First-principles data

formula, space group, case, method, remark, result
CuGa₂O₄, Imma, -, r2SCAN+U, -, bulk modulus 194 GPa
Ba5Ti8ReO23, P1, -, r2SCAN+U, -, density 5.93 g/cm³; energy above competing phases 46 meV/atom
O₇WZr₂, I4/mcm, -, r2SCAN+rVV10, -, calculated band gap 2.45 eV
CoNi3Ge2, P21/m, -, DFT-r2SCAN, -, volume 11.5 Å³ per atom
AgCuO₄P, C2/m, -, r2SCAN+rVV10, -, calculated least direct gap 1.02 eV
Ag₄NiTe₄, P2₁/c, -, r2SCAN+rVV10, -, net magnetic moment 0.00 μB per atom
Cl₅K₂Pr (210), Pnma, -, r2SCAN+rVV10, -, surface energy 0.35 J/m²
Ba₂Be₃Cs₃F₁₃, P6₃/m, -, DFT-r2SCAN, -, density 4.35 g/cm³; energy above competing phases 37 meV/atom; cohesive energy 4.98 eV/atom
ordered Fe₃Sn₀.₅Ge₀.₅, P4/mmm, -, r2SCAN with spin-orbit coupling in second variation, -, orbital moment of the most magnetic atom in r2SCAN 0.053 μB
Hf₃O₅, I-4m2, -, DFT-r2SCAN, -, formation energy -3.37 eV per atom
TaNb4Mn4P4, I4/m, -, DFT-r2SCAN, -, volume 13.8 Å³ per atom
CrPa₂Si₂, Pbam, -, DFT-r2SCAN, -, largest atomic moment 2.64 μB; magnetisation 0.00 T; size of the spin polarisation at Fermi level 0.00 %; lead of parallel spins over the best other order -26 meV per magnetic atom
MnFe6In3GaTiO18, Pnn2, -, r2SCAN+U, -, bulk modulus 188 GPa
ScRuSi, P-62m, -, DFT-r2SCAN, -, formation energy -0.97 eV per atom
AgFeNiO₅Sn, Pmn2₁, -, LDA+U, -, "twist of the spin spiral, by the generalised Bloch theorem 296 ° per nm"
F₃InTa, P1, -, DFT-r2SCAN, -, volume 17.5 Å³ per atom
F₄N₂NiO₂, P-1, -, PBEsol with ACBN0's U's, -, mean U of the most electronegative anion's p shell by ACBN0 7.1 eV
GeSiN2S, P-1, -, r2SCAN+rVV10, -, density 3.55 g/cm³; energy above competing phases 60 meV/atom; cohesive energy 5.05 eV/atom
AsPSrZn₂, P2₁/m, -, DFT-r2SCAN, -, volume 21.4 Å³ per atom
AlPO4, P2, (10-1) surface, DFT-r2SCAN, may be polar, surface energy 1.90 J/m²
GeO, Pmn21, no spin, r2SCAN+rVV10, -, calculated band gap 1.23 eV
AsGaGe₁₄, F-43m, -, DFT-r2SCAN, -, density 5.24 g/cm³; energy above competing phases 61 meV/atom; cohesive energy 3.75 eV/atom; states at Fermi level 0.06 per eV per atom
Ga9As8N, P1, -, DFT-r2SCAN, -, shear modulus 50 GPa; Young's modulus 124 GPa
Fe3ScO6, C2/c, -, DFT-HSE06, -, largest atomic moment 3.98 μB; magnetisation 0.00 T; lead of parallel spins over the best other order -215 meV per magnetic atom